Simulation summary

- zirconium nitride (ZrN) (Fm-3m, No. 225), random substitution of zirconium by tantalum, 2.9 defects per 100 lattice sites, i.e. 6% of the Zr sublattice: r2SCAN on PBEsol geometries approximate Zr share of the projected DOS at the Fermi level 75 %, approximate N share of the projected DOS at the Fermi level 17 %, approximate Ta share of the projected DOS at the Fermi level 8 %
- gaseous Co(CO)2(NMe3), name: dicarbonyl(trimethylamine)cobalt: ωB97M-V//ωB97X-D3(BJ) (remark: not checked against measurements) electron affinity (adiabatic) 0.17 eV
- (10-14) CoCl2 with one additional CoCl2 unit, reaction Co* + 2 Cl* + 2 H2(g) → CoH2(g) + 2 HCl(g) at the added Co atom (originally bonded to 4 Cl), lateral cell area of 1.49 nm²: RPBE//r2SCAN+rVV10 (remark: r2SCAN+rVV10 missed its lab check on which materials etch; its electronic state is in doubt) overall reaction energy per atom removed 3.40 eV
- an extra C atom in amorphous W4N, in one cell, at the highest saddle of the easiest endless path, with nearby atoms W 1.94, W 1.96, W 2.22, W 2.28, W 2.30 Å away, without zero-point energy: r²SCAN (remark: not checked against measurements; a cell of the glass isn't fully settled; the settled glass's own saddles weren't calculated, which makes the barrier unsure; for H in metallic glasses such barriers are mostly above the measured ones; a learned potential made the glass) activation energy of permeability per atom relative to diamond 1.79 eV